Simulation summary

The (110) surface of TiV2Tc2 [P4/mmm] was studied in r²SCAN, where its WF equals 4.6 eV.

Within PBE0, FeSi22O44(PO4) [P1] is found to have an atomic volume of 13 Å3/atom.

Within r²SCAN+U, AgMo3O10 [P2/c] is found to have a shear modulus of 25 GPa and a Young's modulus of 63 GPa.

Within r²SCAN+rVV10, the (10-14) surface of WB4 [R-3m] is found to have a surface formation energy of 3.2 J/m^2.

RbKLiAlAs2 [Cmce] was studied in HSE06+D3, where its atomic volume equals 24 Å3/atom.

The (001) surface of Te2O5 [P21] was studied in r²SCAN, where its ionisation energy equals 7.5 eV.

Within r²SCAN+rVV10, Cs2GaTaSe4S [C2/m] is found to have a magnetic moment of 0.0 μ_B/atom.

Li15MnO7N [Pm] was studied in r²SCAN, with HSE06's ε∞, where its highest phonon frequency at Γ with the non-analytical term correction equals 735 cm-1.

Within HSE06, NiTiF8 [Pmmn] is found to have a calculated minimum direct band gap of 3.62 eV.

HgInAs2 [P-4m2] was studied in r²SCAN+rVV10, where its K0 equals 56 GPa.

Ag15ScInP15N32 [I-4] was studied in r²SCANh, where its E_f equals -0.2 eV/atom.

Mn3O2(TeO3)2 [C2/m] was studied in r²SCAN+U+rVV10, where its atomic volume equals 14 Å3/atom.

Within optB86b-vdW, Bi2Te3 [Pnma] is found to have a ρ_calc of 7.71 g/cc and an E_compound − E_competing phases of 51 meV per atom. Experiment gives Bi2Te3 (R-3m) a density of 7.7 g/cm³ (300 K).

Within r²SCAN, La4PtCu2Si3HCl [R3m] is found to have a ρ_calc of 6.50 g/cc, an E_coh of 4.94 eV/atom and a D(EF) of 0.485 per eV per atom.

CsBa4O4 [I4/m] was studied in r²SCAN, where its K0 equals 46 GPa.

Cs2Ba3Mo3Re2O20 [I41/a] was studied in r²SCAN, where its calculated band gap Eg equals 3.6 eV.